With DFT (r2SCAN), we obtain for Be₂SnGeAs₄ (I4̄) an αV/3 at 1000 K of 7.9 ppm/K and an αV/3 at 1300 K of 8.0 ppm/K.
Calculations on Ba5Nb4O15 (P-3m1) with DFT (r2SCAN) yield an αV/3 at 1000 K of 14.2 ppm/K.
With DFT (r2SCAN), we obtain for 2H-CuAlO2 (P63/mmc) an αV/3 at 1000 K of 8.9 ppm/K and an αV/3 at 1300 K of 9.1 ppm/K.
Calculations on ordered TiGe₀.₅Si₁.₅ (C222₁) with DFT (r2SCAN) yield an αV/3 at 1000 K of 11.8 ppm/K and an αV/3 at 1300 K of 12.0 ppm/K.